Calculations on LiZnAlAs2 [P-4m2] with HSE06 yield a net magnetization of 0.0 μ_B/atom. Calculations on CuIn4SbF20 [P-1] with HSE06+D3 (remark: the magnetic order is undecided) yield a net magnetization of 0.0 μ_B/atom. With r2SCAN, we obtain for AuPaO4 [I4/mcm] a net magnetization of 0.0 μ_B/atom. Calculations on LiY2Ru [P4/mbm] with SCAN yield a net magnetization of 0.0 μ_B/atom.